Simulation summary

Q: What does AM05 give for Sr<sub>2</sub>BaO<sub>3</sub> [No. 164]?
A: The effective mass of electrons is 0.53 m0.

Task: estimate the r²SCAN result for monoclinic wolframite scandium orthoniobate (-1% biaxial strain in the (001) plane).
Answer: effective mass of electrons 1.77 m0

Q: What does r²SCAN give for CdPbSe<sub>2</sub> [No. 166]?
A: The effective mass of electrons is 0.20 m0.

Task: estimate the LDA result for BAl<sub>5</sub>N<sub>5</sub>P [No. 156] (+2.4% uniaxial strain along [0001]).
Answer: effective mass of electrons 0.66 m0

Q: What does GGA-PBEsol give for Ga6PAs5 [Cm]?
A: The effective mass of electrons is 0.04 m0.

Task: estimate the r2SCAN+D3(BJ) result for Ga<sub>3</sub>InSe<sub>3</sub>S [No. 156] (at 3 GPa) (remark: doubtful).
Answer: effective mass of electrons 0.16 m0

Task: estimate the GGA-PBEsol result for hexagonal GaInO<sub>3</sub> [No. 194] (+3% uniaxial strain along [0001]).
Answer: effective mass of electrons 0.18 m0

Task: estimate the GGA-PBEsol result for yttrium orthoniobate [No. 115] (remark: doubtful).
Answer: effective mass of electrons 0.61 m0

Task: estimate the rev-vdW-DF2 result for Mg2CdSn5O8 [Pm] (remark: doubtful: the gap is so narrow that the bands may be inverted).
Answer: effective mass of electrons 0.53 m0

Task: estimate the GGA-PBE result for WTiO<sub>5</sub> [No. 107] (remark: doubtful).
Answer: effective mass of electrons 0.39 m0

Task: estimate the GGA-PBE result for ordered Hf<sub>0.5</sub>Zr<sub>0.5</sub>O<sub>2</sub> [No. 4].
Answer: effective mass of electrons 1.34 m0

Task: estimate the PW91 result for Zn<sub>4</sub>MgSe<sub>3</sub>Te<sub>2</sub> [No. 160].
Answer: effective mass of electrons 0.10 m0

Task: estimate the GGA-PBE result for Sr2PbHf3O9 [P4/mmm] (+2.4% shear strain between [100] and [001]) (remark: doubtful).
Answer: effective mass of electrons 0.82 m0

Task: estimate the mBJ result for AlScLu<sub>2</sub>O<sub>6</sub> [No. 123].
Answer: effective mass of electrons 0.60 m0

Task: estimate the rVV10 result for MgGe<sub>2</sub>Br<sub>6</sub> [No. 164].
Answer: effective mass of electrons 0.35 m0

Task: estimate the r²SCAN result for cubic rubidium silicofluoride.
Answer: effective mass of electrons 0.54 m0

Task: estimate the r²SCAN result for ordered Hf<sub>0.25</sub>Ti<sub>0.75</sub>O<sub>2</sub> [No. 65] (+3% biaxial strain in the (100) plane) (remark: doubtful).
Answer: effective mass of electrons 1.18 m0

Task: estimate the GFN1-xTB (tight binding) result for boron nitride [No. 187] (remark: doubtful).
Answer: effective mass of electrons 1.53 m0

Q: What does optB88-vdW give for Pb3SnI8 [P3m1]?
A: The effective mass of electrons is 0.38 m0.

Task: estimate the rev-vdW-DF2 result for MoW<sub>3</sub>SSe<sub>7</sub> [No. 156] (-1% biaxial strain in the (0001) plane).
Answer: effective mass of electrons 0.48 m0

Q: What does r2SCAN+rVV10 give for ordered Ga<sub>0.625</sub>Al<sub>0.375</sub>Se [No. 156]?
A: The effective mass of electrons is 0.56 m0.

Task: estimate the GGA-PBEsol result for 2H-CuInO2 [P63/mmc] (-0.8% biaxial strain in the (11-20) plane).
Answer: effective mass of electrons 0.51 m0

Q: What does r²SCAN give for Cd7SeSTe5 [Cm] (on the lattice of Hg7SeSTe5)?
A: The effective mass of electrons is 0.09 m0.

Q: What does SCAN give for thortveitite-type indium pyrosilicate?
A: The effective mass of electrons is 0.37 m0.